Computed values

C11b Cr2Al in I4/mmm, Sn substituting for Al, 1 in 9
functional: PBEsol
near-Fermi-level density of states (DOS, window half-width ≈ 0.4 eV): 0.804 states/eV per atom

ZnSiPAs in R3m, neutral As_Zn defect, 28 atoms/cell
functional: LDA
near-Fermi-level density of states (DOS, window half-width ≈ 0.4 eV): 0.176 states/eV per atom

Nb3CN2 in P-6m2
functional: r²SCAN
near-Fermi-level density of states (DOS, window half-width ≈ 0.4 eV): 0.376 states/eV per atom

LaNi2P2 in I4/mmm, S_P defect, 5.56% S-doped
functional: PBEsol
near-Fermi-level density of states (DOS, window half-width ≈ 0.4 eV): 0.521 states/eV per atom

Mn5Si3-type Ti5Si3, Ga_Si defect, on 1 of 12 sublattice sites
functional: PBEsol
near-Fermi-level density of states (DOS, window half-width ≈ 0.4 eV): 0.688 states/eV per atom

NbWS2Se2 in P-6m2, neutral v_Se defect, 24 atoms/cell
functional: PBE
near-Fermi-level density of states (DOS, window half-width ≈ 0.4 eV): 0.305 states/eV per atom

Zr2TiN3 in P2/m, Hf_Zr defect (site 3 of 3), on 1 of 8 sublattice sites
functional: PBE
near-Fermi-level density of states (DOS, window half-width ≈ 0.4 eV): 0.392 states/eV per atom

Li2AuGa in F-43m
functional: WC
near-Fermi-level density of states (DOS, window half-width ≈ 0.4 eV): 0.294 states/eV per atom

HfZrCN in R3m, Mo_Hf defect, on 1 of 7 sublattice sites
functional: r²SCAN+SOC
near-Fermi-level density of states (DOS, window half-width ≈ 0.4 eV): 0.214 states/eV per atom

Bi3Sb3Se4S2 in P3m1, neutral v_Sb defect (site 3 of 3), 36 atoms/cell
functional: rev-vdW-DF2
near-Fermi-level density of states (DOS, window half-width ≈ 0.4 eV): 0.304 states/eV per atom

CV2 in P-3m1, neutral Va_C defect, 27 atoms/cell
functional: PBEsol
near-Fermi-level density of states (DOS, window half-width ≈ 0.4 eV): 0.743 states/eV per atom

HfTi2NbN4 in P-1, neutral Hf_Ti defect, 32 atoms/cell
functional: PBEsol
remark: doubtful: the cells may differ in a second way, such as a distortion that only some of them made, so their differences needn't come from the stated change
near-Fermi-level density of states (DOS, window half-width ≈ 0.4 eV): 0.363 states/eV per atom